Within rev-vdW-DF2//r2SCAN+rVV10, the reaction O-H* + Ru(tmm)(CO)3 → O-Ru(CO)3(tmm·H)* (Ru(tmm)(CO)3 = tricarbonyl(trimethylenemethane)ruthenium) at a full inhibitor layer of (dimethylamino)trimethylsilane (bound by SiMe3(NMe2) + H* → SiC3H9* + C2H7N; 2.7 per nm²) on amorphous WO3 with 4.1 OH per nm² (a model of tungsten's native oxide) (1.46 nm² cell) (remark: not checked against measurements; a higher saddle may lie on the way; one patch of a glass that a learned potential made) is found to have a transition-state energy (relative to the separated reactants) of 2.73 eV, an activation barrier (from the adsorbed state) of 3.15 eV and a shift of the transition-state energy by the inhibitor (inhibited less uninhibited surface, each at its best site) of 2.37 eV. Within optB88-vdW//r2SCAN+rVV10, the reaction Ru(EtCp)(NC4H4) → Ru(EtCp)* + NC4H4* (Ru(EtCp)(NC4H4) = (ethylcyclopentadienyl)(pyrrolyl)ruthenium) at a full inhibitor layer of bis(dimethylamino)dimethylsilane (bound by SiMe2(NMe2)2 → SiC6H17N2* + ½ H2; 1.9 per nm²), less one molecule per cell, on bare (0001) face of ruthenium (cell footprint 1.57 nm²) (remark: not checked against measurements; an unconfirmed saddle) is found to have a transition-state energy (relative to the separated reactants) of -0.20 eV, an activation barrier (from the adsorbed state) of 1.37 eV and a shift of the transition-state energy by the inhibitor (inhibited less uninhibited surface, each at its best site) of 2.95 eV.